DFT results

[r²SCAN+rVV10] GaSbSe [No. 8], at 2 GPa: a-axis lattice constant = 15.05 angstrom, cell parameter along the b axis = 3.861 angstrom, lattice constant c = 6.187 angstrom, density = 5.455 g cm⁻³, mean nearest-neighbour (NN) spacing = 2.492 angstrom, smallest first-neighbour distance of selenium = 2.426 angstrom
[r²SCAN] Sc4ZrHg [No. 123]: computed energy band gap = 0.0 eV
[GW (G0W0@PBEsol)] MgZnSe2 [R3m], +0.8% biaxial strain in the (10-10) plane: computed direct gap Eg,dir = 2.615 eV
[GGA-PBEsol] MgCdAgInS4 [No. 8], +1.8% shear, axes [001] and [010]: computed energy band gap = 0.4 eV
[WC] TaPt3 [No. 221]: formation enthalpy = -0.5 eV per atom
[GGA-PBEsol] Ba2TiSnO6 [No. 225], -1.5% equibiaxial strain in (001): strain-induced change in total energy = 6.808 meV/atom, mean in-plane normal stress in the tension-positive convention = -5.361 GPa
[PET-OMat-S (machine-learned potential)] Sc4PdPtAl2 [Pmm2]: lowest q = 0 optical phonon frequency ν_opt (minus sign if imaginary) = 32.30 cm-1
[GGA-PBEsol] plutonium monosilicide (PuSi) [No. 62]: isotropic aggregate VP = 3.323 km/s, aggregate shear-wave velocity VS = 1.617 km/s, elastic-constant Debye temperature TD = 196.3 K
[r²SCAN] CoIrPt4Al8 [No. 12], -2.4% equibiaxial strain in (010): volume per atom = 14 Å³/atom
[DFT-LDA] FeSCl7 [No. 1] (remark: doubtful): effective mass of electrons = 4.09 m_0
[SevenNet-0 (machine-learned potential)] Ti5FeSn2O [No. 8]: lowest q = 0 optical phonon frequency ν_opt (minus sign if imaginary) = 71.00 cm-1
[SevenNet-0 (machine-learned potential)] BaCaZr2O6 [No. 123]: formation enthalpy = -3.2 eV per atom
[PET-MAD-S 1.6 (machine-learned potential)] HfTa2W8 [No. 12] (remark: without LO-TO splitting): ω_max(Γ) = 188 cm-1
[rev-vdW-DF2] Nb2MoWSe8 [No. 6], +2% equibiaxial strain in (001): DOS within ~0.4 eV of EF = 0.424 states/eV per atom, strain-induced change in total energy = 9.376 meV/atom, mean in-plane normal stress in the tension-positive convention = 3.693 GPa
[GGA-PBEsol] MnMoAs2 [No. 31], up-down-up-down spin configuration: highest spin magnetic moment among all atomic sites = 2.367 μB, energy relative to the ferromagnetically initialized state = 166.9 meV per Mn atom, DOS within ~0.4 eV of EF = 0.797 states/eV per atom
[mBJ] Ca3As2 [P63/mmc]: absorption edge at α = 10 μm⁻¹ = 2.807 eV, reflectivity at 589 nm = 22.16 %, real part of the complex refractive index at 589 nm = 2.779, optical constant k at λ = 589 nm = 0.005, real part of the complex refractive index at 193 nm = 1.191, optical constant k at λ = 193 nm = 1.664
[MACE-MPA-0 (machine-learned potential)] Cs2HgSnS4 [No. 5] (remark: without LO-TO splitting): ω_max(Γ) = 334 cm-1
[MACE-MPA-0 (machine-learned potential)] CrRhGa [P3m1]: lowest q = 0 optical phonon frequency ν_opt (minus sign if imaginary) = 122.8 cm-1
[PET-MAD-S 1.6 (machine-learned potential)] Zn4SSeTe2 [No. 121] (remark: without LO-TO splitting): ω_max(Γ) = 273 cm-1
[GLLB-SC] Mg2CdS2Te [No. 36], +4.5% equibiaxial strain in (001): directional harmonic mean hole mass ⟨1/mh*⟩⁻¹ = 1.275 m_0
[GGA-PBEsol] Y6WS12 [No. 148]: formation enthalpy = -1.7 eV per atom
[r²SCAN] Li2InGaSe2Te2 [C2]: volume per atom = 28 Å³/atom
[r²SCAN+D3(BJ)] C30H15IN9 [P1], at 2 GPa (remark: doubtful: the cell isn't fully relaxed): total magnetic moment per atom = 0.0 Bohr magnetons per atom
[DD-r²SCANH] ramsdellite titania: computed direct gap Eg,dir = 4.636 eV; vs lab value: TiO2 (anatase, I41/amd): smallest direct gap = 3.5 eV